Calculations on FeNi4 in Immm with DFT (r2SCAN) yield a bulk modulus of 212 GPa.
Calculations on Mn2 O13 P4 in P2_1/c with r²SCAN+U yield a bulk modulus of 52 GPa.
With DFT (r2SCAN), we obtain for Cu2 La1 Pt3 in P6/mmm a bulk modulus of 167 GPa.
With DFT (r2SCAN), we obtain for Ca2 Cu1 Ga1 Rh1 in Imm2 a bulk modulus of 66 GPa.
With r²SCAN+U, we obtain for CrRhGeO6 in P42nm a bulk modulus of 247 GPa.
Calculations on Se2 Ti9 in Pbam with DFT (r2SCAN) yield a bulk modulus of 117 GPa.
Calculations on Bi4 Sn1 Te7 in P-3m1 with r²SCAN+rVV10 yield a bulk modulus of 32 GPa.
Calculations on TaNbSn in I4mm with DFT (r2SCAN) yield a bulk modulus of 170 GPa.
With r²SCAN+U, we obtain for O6 Ta1 V1 Zr1 in P4_2nm a bulk modulus of 223 GPa.
With DFT (r2SCAN), we obtain for Mo1 Ta3 W4 in P4/mmm a bulk modulus of 270 GPa.
Calculations on In4 La1 Sr1 in Imm2 with DFT (r2SCAN) yield a bulk modulus of 48 GPa.
With DFT (r2SCAN), we obtain for Ag1 F4 Na1 O4 V2 in P2/c a bulk modulus of 61 GPa.